With r²SCAN+rVV10, we obtain for TaVC (space group P3m1) a net magnetic moment of 0.00 μB per atom.
Calculations on antifluorite lithium telluride with HSE06 yield a computed band gap of 3.18 eV.
Calculations on bixbyite yttrium(III) oxide with HSE06 yield a net magnetic moment of 0.00 μB per atom.
Calculations on orthorhombic KSrP (space group Pnma, #62) with r²SCAN yield a volume of 31.9 Å³ per atom.